First-principles data

| Compound | Symmetry | Case | Method | Remark | Result |
|---|---|---|---|---|---|
| amorphous ternary oxide containing gallium and zinc in a mole ratio of 2 to 1 | - | O atom (bonded to 1 Ga and 2 Zn; 3.68 Å from the defect) at interstitial H (charge +1; as a hydroxyl; nearest metals Ga at 2.3 Å, Zn at 2.6 Å, Zn at 2.6 Å, Ga at 3.0 Å and Zn at 3.3 Å) | LAK on r2SCAN geometries | such values missed their lab check; a learned potential made the glass | C_Q (e²qQ/h) of ¹⁷O 4.21 MHz |
| YAl3N4 | No. 8 | bromine-for-nitrogen substitution, ordered-alloy cell, site 2a, Al coordination number 4, mean interatomic distance to these Al atoms 2.02 Å | r²SCAN | - | net atomic charge of Br from Bader analysis, defect charge state +2 -0.93 e |
| rock salt GaN with Dy on 4.17% of the cation sites | - | stress-free, one quasi-random Ga46Dy2N48 cell | LDA | the same calculation in r2SCAN+rVV10 missed its lab check | ΔE relative to wurtzite 806.4 meV per formula unit |
| amorphous ternary oxide containing gallium and zinc in a mole ratio of 5 to 1 | - | O atom (neighbours Ga at 1.89 Å (which has 5 O), Ga at 1.96 Å (6 O), Ga at 1.98 Å (5 O), Ga at 2.04 Å (5 O)), quenched, defect-free, sample ID 8, 1 eV broadening applied, energy calibrant: measured ZnO peak | r2SCAN with a full core hole | not checked against measurements; a learned potential made the glass | maximum cross-section σ_max of the 1st of 2 O K-edge absorption peaks 1.65 Mb; oxygen K-edge photoabsorption cross section at peak 2 of 2 0.89 Mb |
| amorphous ternary oxide containing indium and zinc in a mole ratio of 1 to 1 | - | Zn atom (bonded to 4 O; 3.70 Å from the defect) at an O vacancy (charge 0; the missing O was bonded to 2 In and 2 Zn; nearest metals Zn at 1.7 Å, In at 1.8 Å, In at 2.1 Å, Zn at 2.3 Å and Zn at 3.0 Å) | r²SCAN | not checked against measurements; a learned potential made the glass; with the core hole its sign may differ | initial-state Zn 1s core-level binding energy shift relative to the Zn average in the defect-free film 0.12 eV; initial-state zinc 1s core-electron binding energy minus that of the same atom without the defect 0.14 eV |
| TiBr4 on Si-terminated C54 TiSi2(111) with a preadsorbed hydrogen density of 17.6 × 10¹⁴ atoms/cm² | - | in-plane cell area 1.36 nm² | r2SCAN+rVV10//rev-vdW-DF2 | the same calculation in rev-vdW-DF2 missed its lab check on clean surfaces; the surface itself rearranges; an adsorbed state may be short-lived; the layer has a lower arrangement that the search missed; the search may have missed a lower arrangement of the layer; may include a further rebuilding of the surface; it binds differently on the clean surface | ΔE_ads relative to the clean surface (positive = weaker adsorption) 0.45 eV |
| hydroxylated α-Al2O3(0001) surface with 15.3 bridging OH groups per nm² | - | Al atom (in C4H13AlN; bonded to 2 H and N, and to 2 O of the surface) of the adsorbed product of the step O-H* + AlH3(NEtMe2) → O-AlH2(NEtMe2)* + H2, areal coverage of 0.73 per square nanometer | r2SCAN on r2SCAN+rVV10 geometries | the product may have lower forms | Q_Bader of Al (ground state) 2.36 e; q_Bader(Al) with the core hole (hole charge included) 2.52 e; ΔN_Bader of the adsorbate (core-hole state minus ground state, overestimates charge transfer) 0.28 |
| InGaZnO4 (amorphous, surface OH: 6.9 nm⁻²) | - | band of the O-H stretch of weakly hydrogen-bonded OH bonded to two Zn (one mode per cell) at the reacting site after the step O-H* + MoO2Cl2 → O-MoO2Cl* + HCl, in-plane cell area of 1.2 nm² | PBEsol | not checked against measurements; one small patch, and a learned potential made the glass; the product may have lower forms | per-cell infrared absorption intensity for light polarized normal to the surface 55 km/mol |
| Mo(110) (clean) | - | band of the antisymmetric N-H stretch of NH2 bonded to two Mo (2 modes per cell) at the reacting site after the step N2H4 → NH2* + NH2* (N2H4 dissociates at its N-N bond), in-plane cell area of 1.1 nm² | PBEsol | not checked against measurements; the product may have lower forms | per-cell infrared absorption intensity for light polarized normal to the surface 1.2 km/mol |
| reaction Ir(MeCp)(cod)* + O* → Ir(cyclo[CCH2CH2CHCHCH2CH2CH])(MeCp)* + OH* on Ir(100) | - | cod: 1,5-cyclooctadiene | r2SCAN+rVV10//rev-vdW-DF2 | the same calculation in rev-vdW-DF2 missed its lab check; a lower path, on which other bonds change too, may exist | reaction barrier referenced to the separately adsorbed reactants 0.68 eV |
| OH-terminated α-cristobalite SiO2(101) bearing 4.9 single Si–OH groups per square nanometer | - | C atom (in a molecule with no bond to the surface; bonded to 3 H and Hf; one of 2 alike) of intact adsorbed HfCp2Me2, areal coverage of 0.61 per square nanometer | PBEsol ΔSCF on r2SCAN+rVV10 geometries | not checked against measurements | core-level C 1s binding-energy shift (relative to C bonded to 3 H and Hf in gaseous HfCp2Me2) -0.28 eV |
| gaseous SiMe3(nBu) | - | name: butyltrimethylsilane | binary-encounter-Bethe (BEB) theory on G0W0 levels//ωB97X-D3(BJ) | not checked against measurements | total electron impact ionisation cross-section at 12 eV 0.556 Å²; total electron impact ionisation cross-section at 15 eV 3.10 Å²; total electron impact ionisation cross-section at 20 eV 9.14 Å²; total electron impact ionisation cross-section at 30 eV 17.7 Å²; total electron impact ionisation cross-section at 50 eV 24.1 Å²; total electron impact ionisation cross-section at 70 eV 25.2 Å² |
| non-crystalline HfO2 with 6.7 F atoms per square nanometre | - | ligand transfer F* + AlCl(CH3)2 → CH3* + AlFCl(CH3), which hands CH3 to a top Hf atom (originally bonded to 5 F and 1 O), surface area of 1.19 nm² per cell | rev-vdW-DF2//r2SCAN+rVV10 | r2SCAN+rVV10 missed its lab check on barriers; a more strongly bound state lies off this path; one patch of a glass that a learned potential made; the barrier may be largely the molecule's release from another site; the surface is metastable, as it has a lower form | maximum energy climb along the path through desorption, from any state to a later one 1.97 eV |
| isolated Mo_ad on Pt(111) with a 1/4 ML Cl adlayer | - | - | transition-state theory on r2SCAN+rVV10 | not checked against measurements; it has partly or wholly broken a bond of the surface; the program warned about an electronic state; the slab's magnetism may be an artefact; the clean slab's structure differs between functionals; the added element's arrangement is assumed; the prefactor is assumed, and may be tenfold off | adatom hop rate per path along the easy diffusion direction at 25 °C 320000 s⁻¹; adatom hop rate per path along the easy diffusion direction at 100 °C 1.2e+07 s⁻¹; adatom hop rate per path along the easy diffusion direction at 250 °C 7.7e+08 s⁻¹; adatom hop rate per path along the easy diffusion direction at 400 °C 8.3e+09 s⁻¹ |
| Cl-covered Co(0001) at a coverage of 9.5 Cl atoms/nm², starting from the clean surface | - | surface area of 0.63 nm² per cell | r2SCAN+rVV10 | from a provisional projection | initial mean ICOHP of intact Co–Co backbonds, surface Co later bonded to 1 added Cl -1.26 eV; post-modification mean ICOHP of surviving Co-Co back bonds at surface Co bonded to 1 added Cl -1.22 eV |
| GaN:Zn,Ge (8.33 and 8.33 cat%, respectively), layered hexagonal structure with the layers fixed flat | - | fully relaxed, single Ga40Zn4Ge4N48 SQS | r2SCAN+rVV10 | - | effective CN of N 3.6; average bond distance of N to its bonded neighbors 1.939 Å |